Simulation summary

r²SCAN run on Nd3Cu4Ge4 in Immm, no. 71 (remark: 4f moments left out) finished: net magnetization = 0.00 μB per atom
r²SCAN run on IrPTe in Pbca, no. 61 finished: atomic volume = 18.9 Å³/atom